Calculated properties

- hexagonal Ga2PdNiTi2 (P-6m2), pressure: 12 GPa: HSEsol calculated band gap 0.00 eV
- ZrTi2O6 (Cm): r2SCAN+D3(BJ) static dielectric constant 33.0
- Be2SSe (P-4m2), at 4.5 GPa: r²SCAN (remark: without LO-TO splitting) highest zone-center phonon frequency 660 cm⁻¹
- trigonal Sn2SrTe3 (P-3m1): PET-OMAD-S (machine-learned potential) lowest optical phonon at the zone centre (negative if imaginary) 47.83 cm⁻¹
- hexagonal niobium diboride, shear strain of +2.4% between the [11-20] and [0001] directions: GGA-PBEsol lowest optical phonon at the zone centre (negative if imaginary) 424.0 cm⁻¹
- rhombohedral Zn2AuBa (R3m), lattice fixed to that of BaCuZn2: HSE calculated band gap 0.00 eV
- triclinic TaCsOBrF3 (P1): SevenNet-l3i5+D3(BJ) (machine-learned potential) volume 23.4 Å³ per atom
- Al3BN4 (P-43m), at 6 GPa: DFT-LDA lowest optical phonon at the zone centre (negative if imaginary) 338.5 cm⁻¹, mean electronic relative permittivity 4.749, long-wavelength refractive index (mean over directions) 2.179, birefringence (extraordinary less ordinary index) 0.000
- rhombohedral AuSrO2 (R-3m): r²SCAN volume 19.9 Å³ per atom
- rhombohedral YLiSSe (R3m): HISS volume 21.6 Å³ per atom
- triclinic AuLa3S6 (P-1), biaxially strained by -3.6% in the (001) plane: GGA-PBEsol volume 24.3 Å³ per atom
- rhombohedral vanadium(IV) sulfide (R3m), uniaxial [1-100] strain of -2.4%: SCAN+rVV10 net magnetic moment 0.32 μB per atom
- triclinic Sn2Hf2Te3S5 (P1): r2SCAN+D3(BJ) (remark: doubtful: the gap is so narrow that the bands may be crossed or inverted) calculated band gap 0.05 eV
- rhombohedral BiNaTe2 (R-3m): TPSS formation energy -0.59 eV per atom
- RbAlBiH (P3m1): GGA-PBEsol volume 27.5 Å³ per atom
- orthorhombic TiSSe (Pmn21): rVV10 volume 21.4 Å³ per atom